Simulation summary

compound  space group  theory  static refractive index n(0)  optical permittivity ε$_{opt}$  refractive index at a wavelength of 589 nm  long-wavelength refractive-index anisotropy  optical birefringence at 589 nm  optical absorption edge at 1 μm⁻¹ (direct transitions only) [eV]
Cs3KOBr2  Immm  r2SCAN+rVV10 shifted to the HSE06 gap  1.67  2.79  1.71  0.079  0.105  3.10